[r²SCAN+rVV10] SrHgBr4 (I41/a): magnetic moment per atom = 0.0 μ_B/atom
[HSE06+D3] MgPdO2(OH)2 (#6): magnetic moment per atom = 0.0 μ_B/atom
[DFT (PBE)] TmPt2Cd (#225) (remark: 4f moments left out): magnetic moment per atom = 0.0 μ_B/atom
[r²SCAN+U] Mg2Mo3O8 (#186): magnetic moment per atom = 0.0 μ_B/atom
[r²SCAN+rVV10] cubic NH4MnF3 (#215): magnetic moment per atom = 0.0 μ_B/atom
[r²SCAN+rVV10] SrSe7O15 (#7): magnetic moment per atom = 0.0 μ_B/atom
[r2SCAN meta-GGA] CsFe2N2 (#139): magnetic moment per atom = 0.0 μ_B/atom
[DFT (PBE)] LiFePt2 (#123): magnetic moment per atom = 0.0 μ_B/atom
[DFT (PBE)] Li2BeF4 (Fd-3m): magnetic moment per atom = 0.0 μ_B/atom
[DFT (PBE)] LuNi (P63/mmc): magnetic moment per atom = 0.0 μ_B/atom
[DFT (PBE)] KMnCrF6 (#216): magnetic moment per atom = 0.9 μ_B/atom
[r²SCAN+U+rVV10] NaMnF4 (#14) (remark: the magnetic order is undecided): magnetic moment per atom = 0.7 μ_B/atom
[r2SCAN meta-GGA] KS (dipotassium disulfide) (#189): magnetic moment per atom = 0.0 μ_B/atom
[r²SCAN+U+rVV10] K2NiCoCl6 (#11) (remark: the magnetic order is undecided): magnetic moment per atom = 0.1 μ_B/atom
[r2SCAN meta-GGA] CaB2O4 (calcium metaborate) (#46): magnetic moment per atom = 0.0 μ_B/atom
[r2SCAN meta-GGA] MgPd3HgIn (#99): magnetic moment per atom = 0.0 μ_B/atom